{"compound": "SrAg2Tl", "space_group": "Fm-3m", "method": "r2SCAN", "E_f [eV per atom]": -0.16}